KMgAs [P4/nmm], +3% biaxial strain in the (100) plane / PW91 / lowest optical phonon at the zone centre (negative if imaginary) 89.12 cm⁻¹
HfTi3Si8 [C222, No. 21] / PET-MAD-S 1.6 (machine-learned potential) / lowest optical phonon at the zone centre (negative if imaginary) 146.6 cm⁻¹
WAsBr, 2D sheet / rev-vdW-DF2 / lowest optical phonon at the zone centre (negative if imaginary) 134.0 cm⁻¹
WC-type MoN, +3% biaxial strain in the (0001) plane, other dimensions held / PET-OMat-S (machine-learned potential) / lowest optical phonon at the zone centre (negative if imaginary) 302.5 cm⁻¹
Sc2AlN3 [I4/mmm, No. 139] / optB86b-vdW / lowest optical phonon at the zone centre (negative if imaginary) 116.7 cm⁻¹
BaAgTeF [P4/nmm] / DFT-LDA / lowest optical phonon at the zone centre (negative if imaginary) 30.67 cm⁻¹ / mean electronic relative permittivity 6.824 / long-wavelength refractive index (mean over directions) 2.612
Ge3Si [P63mc], +3% shear strain between [0001] and [1-100] / GFN1-xTB (tight binding) / lowest optical phonon at the zone centre (negative if imaginary) 43.66 cm⁻¹
ZnHgS2 [P-4m2, No. 115], -0.75% uniaxial strain along [100] / Stillinger-Weber (force field) / lowest optical phonon at the zone centre (negative if imaginary) 93.59 cm⁻¹
InP, -0.5% biaxial strain in the (001) plane / GGA-PBE / lowest optical phonon at the zone centre (negative if imaginary) 284.7 cm⁻¹
Cs2IBr [Fm-3m, No. 225], +1.6% biaxial strain in the (001) plane / DFT-LDA / lowest optical phonon at the zone centre (negative if imaginary) 56.25 cm⁻¹ / mean electronic relative permittivity 3.487
SrLaZnSbO6 [F-43m, No. 216] / GGA-PBE / lowest optical phonon at the zone centre (negative if imaginary) -218.9 cm⁻¹ / mean electronic relative permittivity 4.806 / long-wavelength refractive index (mean over directions) 2.192 / birefringence (extraordinary less ordinary index) 0.000
Ti3Ta3C4Si2 [P3m1] / PET-OMat-S (machine-learned potential) / lowest optical phonon at the zone centre (negative if imaginary) 59.22 cm⁻¹
CuO [P42/mnm, No. 136] / PET-OMAD-S (machine-learned potential) / lowest optical phonon at the zone centre (negative if imaginary) 35.38 cm⁻¹
Si5C4Ge [I-4, No. 82], -1% biaxial strain in the (001) plane / PET-OMAD-S+D3(BJ) (machine-learned potential) / lowest optical phonon at the zone centre (negative if imaginary) 230.2 cm⁻¹
Al8As7Sb [Pmm2, No. 25] / GFN1-xTB (tight binding) / lowest optical phonon at the zone centre (negative if imaginary) -29.05 cm⁻¹
MgGeO2 [P4/nmm, No. 129] / DFT-LDA (remark: doubtful) / lowest optical phonon at the zone centre (negative if imaginary) -180.0 cm⁻¹